Calculated properties

We ran HSE06 on the Te<sub>O</sub> defect in bixbyite In<sub>2</sub>O<sub>3</sub> (charge +1, spin 1/2, about C1 symmetry, nucleus: In with 6 O at 2.16 to 2.21 Å, 5.2 Å from the atom with the most spin) (remark: this charge is never the stable one) and found that its quadrupole coupling eQVzz/h of ¹¹⁵In is 150 MHz, its field-gradient asymmetry η is 0.21, its net spin on the atom (in its Voronoi cell) is 0.003 electrons, its net s spin on the atom (in its PAW sphere) is 0.002 electrons, its net p spin on the atom (in its PAW sphere) is 0.001 electrons and its net d spin on the atom (in its PAW sphere) is 0.001 electrons.